First-principles data

1. beta-Ga$_2$O$_3$ (space group C2/m, monoclinic), carbon-on-oxygen substitution (CO), charge +1, spin 1/2, on the O site with 3 Ga at a mean 1.87 Å, about Cs symmetry, nucleus: Ga with 5 O at 1.90 to 2.07 Å, 2.99 Å from the atom with the most spin: PBEsol on HSE06 geometries (remark: this charge is never the stable one) ⁶⁹Ga quadrupole coupling constant 22.7 MHz, spin density integrated over the atom's Voronoi cell 0.006 electrons
2. gaseous MoClBr3, name: tribromochloromolybdenum: PBE0-D3(BJ)//ωB97X-D3(BJ) (remark: the singlet is spin-contaminated, so the true gap is probably about twice this) E(singlet) − E(triplet) 0.35 eV
3. the aqueous equilibrium [TaO(OH)4(H2O)]⁻ + H4SiO4 ⇌ [TaO(H3SiO4)(OH)3(H2O)]⁻ + H2O, ligand, in any protonation state: silicate: PBE0-D3(BJ)/SMD//B3LYP-D4 with 12 explicit outer waters (remark: not checked against measurements, and ωB97M-V/SMD's mean absolute error on binding constants is 1.8 log units) decimal logarithm of the equilibrium constant K at 25 °C 4.1
4. gas-phase DEA reaction MoCl$_6$ + e⁻ → MoCl$_5$ + Cl⁻: PBE0-D3(BJ)//ωB97X-D3(BJ) (remark: not checked against measurements) thermochemical threshold at 0 K -2.21 eV
5. Al3Ta (space group I4/mmm), Al on Ta's site paired with one Ta vacancy, D022 structure: r2SCAN meta-GGA (remark: not checked against measurements) pairing energy (> 0 is attractive) for Ta vacancy and Al on Ta's site 0.16 eV
6. Au (space group Fm$\bar{3}$m, cubic), suspended (100)-oriented film, 1.86 nm in thickness,, 9 atomic layers: PBEsol + non-self-consistent spin-orbit coupling on rescaled r2SCAN geometries Fermi-level DOS per atom 0.306 states/(eV atom)
7. InGaZnO$_4$ with an amorphous structure, O atom (bonded to 2 In and 2 Zn; 2.62 Å from the defect) at an O vacancy (charge +2; the missing O was bonded to 1 In, 2 Ga and 1 Zn; nearest metals Ga at 2.2 Å, Ga at 2.2 Å, In at 2.3 Å, Zn at 2.7 Å and In at 3.3 Å): r2SCAN meta-GGA (remark: not checked against measurements; a learned potential made the glass; without the cell's charged background, about 0.2 eV higher per unit of positive charge; with the core hole its sign may differ) initial-state ΔBE(O 1s) vs. the O mean in the defect-free film 0.60 eV, initial-state O 1s core-level binding energy shift relative to the same atom in the defect-free structure 0.10 eV
8. clean (111) surface of copper, one impact of a neutral 25 eV H atom, incident along the normal, on a line that passes 0.71 Å from Cu at the top and 1.90 Å from Cu at the top, slab at 0 K: r2SCAN molecular dynamics (remark: the total energy wasn't well conserved; the error in the total energy is over a tenth of the energy lost; the slab is thin for this impact; one trajectory, not a mean; leaves out the loss to the electrons, which may be larger) final kinetic energy of the remaining atoms after 91 fs 0.50 eV, rise in the system's potential energy when the run ends at 91 fs 0.45 eV, accumulated damping loss E$_{damp}$ to the surrounding solid at the last time step (t = 91 fs) 0.69 eV
9. silylation channel of the gas-phase SiCl(CH$_3$)$_3$ + Si$_2$H$_6$ reaction leading to CH$_3$Si(CH$_3$)$_2$SiH$_3$ + SiH$_3$Cl: ωB97M-V//ωB97X-D3(BJ) Eckart tunneling coefficient of the highest-lying transition state at 100 °C 1.1, Eckart tunneling coefficient of the highest-lying transition state at 200 °C 1, Eckart tunneling coefficient of the highest-lying transition state at 300 °C 1, Eckart tunneling coefficient of the highest-lying transition state at 400 °C 1
10. pristine ($\bar{1}$11) facet of m-ZrO$_2$, C atom (bonded to 2 H, N and C; one of 3 alike) of intact adsorbed Hf(NEtMe)4, coverage 0.75 per nm²: r2SCAN ΔSCF on r2SCAN+rVV10 geometries (remark: its lab check passed, but had no case like this) C 1s binding energy (referenced to the vacuum level of the adsorbate-free surface, calibrated to one measured line) 290.36 eV
11. a-Si$_2$N$_2$O with mixed termination (1.7 NH$_2$ + 3.4 OH + 3.4 NH per nm²), reaction O-H* + MoF6 → O-MoF5* + HF, 1.18 nm² cell: rev-vdW-DF2//r2SCAN+rVV10 (remark: r2SCAN+rVV10 missed its lab check on barriers; its edge-sharing tetrahedra may be unusually reactive; one patch of a glass that a learned potential made; the slab has a lower form) transition-state level, with the zero of energy at the separated reactants -0.25 eV
12. alpha-quartz SiO2 (space group P3221), N on O's site next to interstitial F, charge 0, C1 symmetry, atom: the defect's N, with 1 F and 2 Si as neighbours: r2SCAN meta-GGA Einstein frequency along the stiffest axis (all other atoms fixed) 1033 1/cm, single-atom vibrational frequency along the axis of intermediate stiffness with all other atoms frozen 785 1/cm, ν̃_E (softest axis, all other atoms fixed) 281 1/cm
13. reaction Ru(tmm)(CO)3* + O* → Ru(CH2C(CH)CH2)(CO)3* + OH* on Ru(0001) precovered with 10.1 O per nm², 1.59 nm² cell, tmm: trimethylenemethane: harmonic transition-state theory on r2SCAN+rVV10//rev-vdW-DF2 (remark: the same calculation in rev-vdW-DF2 missed its lab check on clean surfaces' barriers; may be too fast, as any rise to the separated fragments isn't counted) log₁₀(k$_1$/s⁻¹), forward step, per site with θ = 1 for each adsorbed reactant, T = 200 °C -3.2, log₁₀(k$_1$/s⁻¹), forward step, per site with θ = 1 for each adsorbed reactant, T = 300 °C -0.5, log₁₀(k$_1$/s⁻¹), forward step, per site with θ = 1 for each adsorbed reactant, T = 400 °C 1.5
14. Ta (space group Im$\bar{3}$m, cubic), H interstitial at the (112) coherent twin boundary, after sliding sideways from the ideal structure: r2SCAN meta-GGA Bader charge on H at the most stable fault site -0.74 e, d$_{NN}$(H), lowest-energy fault site 1.92 Å, Q$_{Bader}$(H), far from the fault -0.73 e, nearest-neighbor distance of H far from the fault 1.896 Å, defect relaxation volume away from the fault, in the bulk-like region 2.7 Å^3
15. additional Zn atom in organosilicate glass (SiCOH) containing one CH3 group for every three Si, mean over cells' lowest sites: r2SCAN meta-GGA (remark: not checked against measurements; the glass is a bond-switching model) ε(2+/+) − E$_v$ 2.11 eV, ε(+/0) − E$_v$ 2.16 eV
16. theta-Al$_2$O$_3$ (space group C2/m, monoclinic), Mg$_\text{i}$ migration, path: the lowest for long-range travel along one line, charge +2: GGA-PBEsol (remark: a rival form or path lies close; not checked against measurements) minimum eigenvalue of ΔP$_{ij}$ = P$_{ij}$(saddle) − ⟨P$_{ij}$(ground state)⟩, averaged over orientations, P being the elastic dipole tensor (positive for expansion) -2.6 eV, intermediate principal component of the activation elastic dipole, saddle point minus orientation-averaged ground state (positive if it expands the crystal) 2.8 eV, highest principal value of the activation elastic dipole tensor (saddle point minus orientation-averaged ground state, positive for expansion) 5.5 eV